Computed values

Formula  Case  Theory  Remark  Result
amorphous HfO2 with 6.7 OH per nm²  reaction SnCl4 → SnCl3* + Cl*, 1.19 nm² cell, gas at 10 Pa  transition-state theory on HSE06-D3(BJ)//r2SCAN+rVV10  r2SCAN+rVV10 missed its lab check on sticking probabilities; one patch of a glass that a learned potential made  log10 of the forward rate constant from the adsorbed state (s⁻¹) at 250 °C 3.7
amorphous SiO₂ with a methylated surface, used as a model of SiOCH, having 2.8 Si-CH₃ and 1.4 OH per square nanometer  reaction O-H* + Ru(PhEt)(Et-chd) → O-Ru(PhEt)(Et-chd·H)* (Ru(PhEt)(Et-chd) = (1-ethyl-1,4-cyclohexadiene)(ethylbenzene)ruthenium), in-plane cell area 1.45 nm², pressure of the gas 10 Pa  transition-state theory on ωB97M-V//r2SCAN+rVV10  r2SCAN+rVV10 missed its lab check on sticking probabilities; a lower path may exist; one patch of a glass that a learned potential made; the slab may have a lower form; with estimated vibrations  log10 of the forward rate constant from the adsorbed state (s⁻¹) at 250 °C -1.4
a-Al₂O₃ with a surface OH coverage of 7.2 per nm²  reaction butanal → butanal* (bound by its C and its O), in-plane cell area 1.11 nm², pressure of the gas 10 Pa  transition-state theory on HSE06-D3(BJ)//r2SCAN+rVV10  r2SCAN+rVV10 missed its lab check on sticking probabilities; includes a surface proton's move; one patch of a glass that a learned potential made; the slab has a lower form; with estimated vibrations  log10 of the forward rate constant from the adsorbed state (s⁻¹) at 250 °C 6.6
a-Si₃N₄ with an areal density of 4.3 per nm² for NH₂ and 4.3 per nm² for NH  reaction [C2H3O2]* + HfCp(OMe)3 → OMe* + [C2H3O2]Hf(C5H5)(OMe)2 (HfCp(OMe)3 = (cyclopentadienyl)trimethoxohafnium) at a full inhibitor layer of acetic acid (bound by AcOH + NH2* → C2H3O2* + NH3; 4.3 per nm²), in-plane cell area 1.16 nm², pressure of the gas 10 Pa  transition-state theory on ωB97M-V//r2SCAN+rVV10  not checked against measurements; a higher saddle may lie on the way; from a constrained structure, not a true saddle; its edge-sharing tetrahedra may be unusually reactive; one patch of a glass that a learned potential made; the slab has a lower form; with estimated vibrations  log10 of the forward rate constant from the adsorbed state (s⁻¹) at 250 °C 0.1
clean ruthenium (0001) surface  reaction HfCl4 → HfCl3* + Cl* at a full inhibitor layer of HCOOH (bound by HCOOH → CHO2* + ½ H2; 7.6 per nm²), in-plane cell area 1.57 nm², pressure of the gas 10 Pa  transition-state theory on rev-vdW-DF2//r2SCAN+rVV10  not checked against measurements; from a constrained structure, not a true saddle; the inhibitors move aside, over an unknown barrier; with estimated vibrations  log10 of the forward rate constant from the adsorbed state (s⁻¹) at 250 °C 1.2
hydroxylated m-ZrO₂(1̄11) with 4.5 bridging OH/nm²  reaction [C2H3O2]* + Hf(NMe2)4 → NMe2* + [C2H3O2]Hf(NMe2)3* (Hf(NMe2)4 = tetrakis(dimethylamido)hafnium) at a full inhibitor layer of acetic acid (bound by AcOH + OH* → C2H3O2* + H2O; 4.5 per nm²), less one molecule per cell,, in-plane cell area 1.33 nm², pressure of the gas 10 Pa  transition-state theory on ωB97M-V//r2SCAN+rVV10  not checked against measurements; an unconfirmed saddle; with estimated vibrations  log10 of the forward rate constant from the adsorbed state (s⁻¹) at 250 °C 1.9
clean cobalt (0001) surface  reaction MoOF4 → MoF4* + O*, in-plane cell area 0.84 nm², pressure of the gas 10 Pa  transition-state theory on rev-vdW-DF2//r2SCAN+rVV10  this method missed its lab check on sticking probabilities; a higher saddle may lie on the way; a lower path may exist; a structure isn't fully relaxed; the adsorbed molecule has a nearly broken bond; with estimated vibrations  log10 of the forward rate constant from the adsorbed state (s⁻¹) at 250 °C 5.8
clean tungsten (110) surface  reaction Hf(NMe2)4 → Hf(NMe2)3* + NMe2* (Hf(NMe2)4 = tetrakis(dimethylamido)hafnium) at a full inhibitor layer of pyrrole (bound by pyrrole → C4H4N* + ½ H2; 4.7 per nm²), in-plane cell area 1.48 nm², pressure of the gas 10 Pa  transition-state theory on optB88-vdW//r2SCAN+rVV10  not checked against measurements; from a constrained structure, not a true saddle; with estimated vibrations  log10 of the forward rate constant from the adsorbed state (s⁻¹) at 250 °C -38.1
bare Mo(110)  reaction [C4H9S]* + MoCl5 → Cl* + [C4H9S]MoCl4* at a full inhibitor layer of butanethiol (bound by BuSH → C4H9S* + ½ H2; 5.9 per nm²), 1.54 nm² cell, gas at 10 Pa  transition-state theory on rev-vdW-DF2//r2SCAN+rVV10  not checked against measurements; each molecule is taken to wait as the bound ion; from a constrained structure, not a true saddle; the adsorbed precursor is ionized, so this holds only at about one per cell; the rate leaves out the wait in a deeper state, so may be far too fast; the top may be a constrained point on the way into the layer; with estimated vibrations  log10 of the forward rate constant from the adsorbed state (s⁻¹) at 400 °C -10.5
clean TiN (100) facet  reaction RuCp2 → C10H9Ru* + H* (by C-H scission, on the surface's metal atoms; RuCp2 = bis(cyclopentadienyl)ruthenium) at a full inhibitor layer of acetic acid (bound by AcOH → C2H3O2* + ½ H2; 5.6 per nm²), in-plane cell area 1.78 nm², pressure of the gas 10 Pa  transition-state theory on rev-vdW-DF2//r2SCAN+rVV10  not checked against measurements; from a constrained structure, not a true saddle; with estimated vibrations  log10 of the forward rate constant from the adsorbed state (s⁻¹) at 250 °C -35.2